| Formula | lab value | Theory | Remark | Result |
|---|---|---|---|---|
| InP(001) with a Zr3Cu4Si2 overlayer | - | r²SCAN with HSE06 band edges | this method failed its lab check | electron barrier 0.40 eV; hole barrier 0.94 eV |
| Ge(111) with an Al overlayer | Al on Ge: Schottky barrier for electrons 0.48 eV (298 K, vacuum-cleaved surface, capacitance intercept), Schottky barrier for holes 0.18 eV (interface Fermi level relative to valence band maximum) | r²SCAN with HSE06 band edges | - | electron barrier 0.55 eV; hole barrier 0.10 eV |
| Si(111) with a Mo2C overlayer | - | r²SCAN with HSE06 band edges | this method failed its lab check | electron barrier 0.36 eV; hole barrier 0.76 eV |
| monolayer α-In2Se3 (tetrahedral In down) on Zn(10-10) | - | r²SCAN+rVV10 with HSE06 band edges | this method failed a lab check: a barrier's change between two contacts, against spectra | electron barrier 0.226 eV; hole barrier 1.311 eV |
| In(101) bonded to Ta2O5(110) (B-type pentoxide type) | - | r²SCAN+rVV10 with HSE06 band edges | - | electron barrier 1.32 eV |
| BaPd(010)/CaMg2Bi2(10-11) Schottky contact | - | r²SCAN+rVV10 with HSE06 band edges | this method failed a lab check: a barrier's change between two metals on one substrate | electron barrier 0.49 eV |
| a-Al0.8Sc0.2O1.5 on top of ML WSe2 | - | r²SCAN with hybrid band edges | a learned potential made the glass; this method failed its lab check | electron barrier 1.637 eV; hole barrier 3.582 eV |
| Cmcm LaRh(010) on I4/mmm Ca2ZnN2(001) | - | r²SCAN+rVV10 with HSE06 band edges | this method failed a lab check: a barrier's change between two metals on one substrate | electron barrier 0.28 eV; hole barrier 1.32 eV |